First-principles data

triclinic K2NaAgAl4S8 (010) surface (space group P-1)
functional: r²SCAN+rVV10
remark: perhaps lowered by a distortion
surface energy: 0.5 J/m²

orthorhombic V2O3F (space group Pmma), temperature: 300
functional: HSE06 hybrid DFT
share of the heat-carrying phonons' scattering that is by four-phonon collisions at 300 K by the Boltzmann equation in HSE06: 5.0 %
free path beyond which half of the heat is carried at 300 K by the Boltzmann equation in HSE06: 29.4 nm

ZrSi2 (space group P42/nmc), (113) surface
functional: r2SCAN meta-GGA
surface energy: 1.7 J/m²

CrSi2-type TaGe2
functional: GGA-PBEsol
density: 11.42 g/cm³
energy above competing phases: -73 meV/atom
states at Fermi level: 0.41 per eV per atom
expt.: density 11.392 g/cm³ (CrSi2 type, X-ray density)

LiAu2Sn2 (space group Pmmn)
functional: HSE06, intrinsic part, bands filled at 300 K
spin Hall conductivity in HSE06: 310 ħ/e S/cm
spin Hall conductivity in HSE06 with the spin along its own flow: 115 ħ/e S/cm

hexagonal scandium zirconium titanium boride ScZrTiB6 (space group P-6m2), spin-orbit: if heavy
functional: phonons alone in r²SCAN, at 300 K
phonon-limited resistivity at 300 K: 7.20 μΩ cm
mean free path of electrons at 300 K in r2SCAN, with any correction for spin-orbit coupling: 20.8 nm

monoclinic Cs2Cd4ZnSnSe8 (space group C2/c)
functional: HSE06 hybrid DFT
calculated band gap: 1.9 eV

orthorhombic yttrium zirconium nitride Y3ZrN4 (201) surface (space group Cmmm)
functional: r2SCAN meta-GGA
surface energy: 1.2 J/m²

LiMgAlF6 (space group P42nm), temperature: 300
functional: r2SCAN meta-GGA
lattice thermal conductivity along c at 300 K by the Boltzmann equation in r2SCAN: 6.82 W/(m K)

hexagonal titanium niobium boride Ti2NbB6 (space group P6/mmm)
functional: r2SCAN meta-GGA
volume: 9 Å³ per atom

MgGeSe2 (space group R-3m)
functional: r2SCAN meta-GGA
density: 4.87 g/cm³
energy above competing phases: 118 meV/atom
cohesive energy: 3.41 eV/atom

rhombohedral NaLaFe6Pt2Sb24 (10-11) surface (space group R-3), treated as non-magnetic
functional: r2SCAN meta-GGA
surface energy: 0.9 J/m²

hexagonal tungsten rhenium carbide W2ReC3 (11-20) surface (space group P-62c)
functional: GGA-PBEsol
surface energy: 3.7 J/m²

In5Sn24Sb5 (space group F-43m)
functional: r2SCAN meta-GGA
volume: 41 Å³ per atom

orthorhombic tungsten iridium boride W5Ir2B14 (space group Pmmn)
functional: r2SCAN meta-GGA
volume: 9 Å³ per atom

tetragonal sodium boride NaB12 (space group I-42m)
functional: r2SCAN meta-GGA
volume: 8 Å³ per atom

orthorhombic ordered GaSb0.5As0.5 (space group Pmn2_1)
functional: r²SCAN+rVV10
volume: 25 Å³ per atom

PrNiO3 (space group Pnma)
functional: r2SCAN meta-GGA
density: 7.38 g/cm³
energy above competing phases: -109 meV/atom
states at Fermi level: 0.11 per eV per atom

monoclinic calcium rhenium beryllium boride Ca2Re8BeB7 (space group Cm)
functional: r2SCAN meta-GGA
volume: 13 Å³ per atom

(NH4)4NbW3O12 (space group I-4m2)
functional: r2SCAN meta-GGA
density: 5.99 g/cm³
energy above competing phases: 44 meV/atom
cohesive energy: 4.61 eV/atom
states at Fermi level: 0.11 per eV per atom

CoGeO3 (space group C2/c)
functional: r²SCAN+U
density: 5.38 g/cm³
energy above competing phases: 12 meV/atom

trigonal mercury tungsten selenide HgW2Se4 (space group P-3m1)
functional: HSE06 hybrid DFT
calculated least direct gap: 1.13 eV

rhombohedral MoBO3 (space group R-3c), temperature: 300
functional: Boltzmann equation in r²SCAN+U
remark: without scattering by spins
mean lattice thermal conductivity in r2SCAN+U at 300 K: 37.6 W/(m K)
lattice thermal conductivity in its worst direction at 300 K by the Boltzmann equation in r2SCAN+U: 34.44 W/(m K)
ratio of the best direction's lattice thermal conductivity to the worst's at 300 K by the Boltzmann equation in r2SCAN+U: 1.14

rhombohedral SiNF7 (space group R3m)
functional: HSE06 hybrid DFT
calculated band gap: 8.8 eV

orthorhombic CaHfO3 (space group Pnma), gap: G0W0, wavelength: 589, thickness: 500
functional: r²SCAN with independent particles and G0W0's gap, where absorption reaches 1 per μm
photon energy at which absorption reaches 1 per μm: 7.02 eV

orthorhombic SrPoO3 (space group Imma)
functional: vdW-DF-cx
volume: 16 Å³ per atom

tetragonal RbMoSbO6 (space group P4_1)
functional: r2SCAN meta-GGA
energy of formation: -1.9 eV per atom

trigonal ordered ZnTe0.8Se0.2 (11-20) surface (space group P3m1)
functional: r²SCAN+rVV10
surface energy: 0.4 J/m²

orthorhombic dysprosium nickel silicide DyNiSi (space group Pnma)
functional: r2SCAN meta-GGA
resistivity at 300 K: 49 μΩ cm

Ta3B8 (space group P6/mmm)
functional: r2SCAN meta-GGA
net moment: 0.0 μB per atom

CsGaTe2 (space group C2/c)
functional: r²SCAN+rVV10
volume: 40 Å³ per atom

cubic calcium copper tin nitride Ca6CuSn2N (110) surface (space group Fm-3m)
functional: r2SCAN meta-GGA
remark: may be polar
surface energy: 0.8 J/m²